Simulation summary

RPBE//r2SCAN+rVV10 predicts that the reaction CH3* + H* → CH4(g) (recombinative desorption) at two top atoms that face each other across a trough (Ga-CH3 and As-H) on GaAs (110) surface, otherwise clean (1.35 nm² supercell) (remark: not checked against measurements) has a reaction energy (to the separated products) of -1.08 eV, a reaction energy (to the adsorbed products, before desorption) of -0.94 eV and a desorption energy of the gaseous product of -0.15 eV.

HSE06 hybrid DFT gives the (Mn_Ga + Al_Ga) complex in wurtzite GaN (space group P6₃mc, no. 186) (charge 0, spin 2, about Cs symmetry, nucleus: Ga with 4 N at 1.94 to 1.97 Å, 3.15 Å from the atom with the most spin, mean of 2 alike) a quadrupole coupling eQVzz/h of ⁶⁹Ga of 5.09 MHz, a field-gradient asymmetry η of 0.24, a net spin on the atom (in its Voronoi cell) of 0.004 electrons, a net s spin on the atom (in its PAW sphere) of 0.002 electrons and a net p spin on the atom (in its PAW sphere) of 0.002 electrons.